Calculated properties

1. Fe3 Si2 Zr1 in C2/m: r2SCAN maximum atomic magnetic moment μ_max 2.57 μ_B, magnetisation μ_0M 0.00 T, magnitude of the spin polarization at the Fermi level 0.00 %, energy gain of the FM state over the most stable alternative spin configuration -47 meV per magnetic atom
2. Fe2TiO5 in Cmcm: r2SCAN maximum atomic magnetic moment μ_max 3.77 μ_B, magnetisation μ_0M 0.00 T, energy gain of the FM state over the most stable alternative spin configuration -183 meV per magnetic atom